Q: What does r2SCAN give for the (11-20) surface plane of WN2 (tungsten dinitride) (P-6m2) (4.3 Å film)?
A: The work function φ is 3.7 eV.